With r2SCAN, we obtain for a Zn atom (bonded to 4 O at 1.91 to 1.96 Å) in a-In–Ga–Zn–O with cation ratio In:Ga:Zn = 2:2:1 (no defects, quench #6) (remark: such values missed their lab check; a learned potential made the glass; the sign means little, as η is near 1) a quadrupole coupling C_Q of ⁶⁷Zn of 5.9 MHz and a field-gradient asymmetry η of 0.94.
With r2SCAN, we obtain for a Zn atom (bonded to 4 O; 2.95 Å from the defect) at an O vacancy holding two H (charge 0; as two H on metals; the missing O was bonded to 2 In and 1 Ga; nearest metals In at 1.8 Å, Ga at 2.1 Å, In at 2.4 Å, Ga at 3.1 Å and Zn at 3.4 Å) in a-In–Ga–Zn–O with cation ratio In:Ga:Zn = 3:1:2 (remark: such values missed their lab check; a learned potential made the glass; includes a lasting rearrangement of the glass) a quadrupole coupling C_Q of ⁶⁷Zn of 27.0 MHz and a field-gradient asymmetry η of 0.89.
Calculations on a Zn atom (bonded to 4 O at 1.97 to 2.04 Å) (the lower in coupling of 2 such) in amorphous In-Zn mixed oxide with a molar In-to-Zn ratio of 1:2 (no defects, quench #2) with r2SCAN (remark: such values missed their lab check; a learned potential made the glass) yield a quadrupole coupling C_Q of ⁶⁷Zn of -10.5 MHz and a field-gradient asymmetry η of 0.71.
With r2SCAN with semicore states, we obtain for a Zn atom (bonded to 5 O at 1.95 to 2.36 Å) in amorphous In-Ga-Zn oxide (In:Ga:Zn = 1:3:6) (defect-free, quenched sample 2) (remark: such values missed their lab check; a learned potential made the glass) a quadrupole coupling C_Q of ⁶⁷Zn of 19.5 MHz.
With r2SCAN, we obtain for a Zn atom (neighbours O at 1.90, 2.03 and 2.09 Å; H at 1.60 Å; nearest metal Zn at 2.60 Å; 1.6 Å from the defect) at an O vacancy holding one H (charge -1; as H on metal; the missing O was bonded to 1 In, 1 Ga and 2 Zn; nearest metals Zn at 1.8 Å, In at 2.0 Å, Ga at 2.2 Å, Zn at 2.3 Å and In at 3.4 Å) in amorphous InGaZnO4 quenched at 270 K/ps (remark: such values missed their lab check; a learned potential made the glass; it may ionize in a larger cell; metals trap two of the electrons, and in HSE06 such forms are almost never as stable as charge +1; includes a lasting rearrangement of the glass; the sign means little, as η is near 1) a quadrupole coupling C_Q of ⁶⁷Zn of -34.1 MHz and a field-gradient asymmetry η of 0.94.
With HSE06 on r2SCAN geometries, we obtain for a Zn atom (bonded to 4 O at 1.93 to 1.98 Å) (the higher in coupling of 2 such) in amorphous In-Zn oxide (In:Zn = 1:1) (defect-free, quenched sample 3) (remark: such values missed their lab check; a learned potential made the glass) a quadrupole coupling C_Q of ⁶⁷Zn of 29.3 MHz.
Calculations on a Zn atom (bonded to 4 O; 2.76 Å from the defect) at interstitial H (charge -1; as H on metal; nearest metals In at 1.8 Å, Zn at 1.9 Å, In at 2.7 Å, Zn at 2.8 Å and Zn at 3.6 Å) in a-In–Ga–Zn–O with cation ratio In:Ga:Zn = 5:1:3 with LAK on r2SCAN geometries (remark: such values missed their lab check; a learned potential made the glass; usually not the lowest form at this charge; the sign means little, as η is near 1) yield a quadrupole coupling C_Q of ⁶⁷Zn of -26.0 MHz.
With HSE06 on r2SCAN geometries, we obtain for a Zn atom (bonded to 4 O; 3.07 Å from the defect) at an O vacancy holding two H (charge 0; as two H on metals; the missing O was bonded to 1 In and 3 Zn; nearest metals Zn at 2.0 Å, Zn at 2.1 Å, In at 2.4 Å, Zn at 2.6 Å and Zn at 2.6 Å) in amorphous In-Zn mixed oxide with a molar In-to-Zn ratio of 1:5 (remark: such values missed their lab check; a learned potential made the glass) a quadrupole coupling C_Q of ⁶⁷Zn of 20.6 MHz.